Computed values

We ran non-SCC DFTB (tight binding) on silicon dioxide in P6₂22, hexagonal and found that its ΔE (vs. P6522 phase) is -18.30 meV atom⁻¹.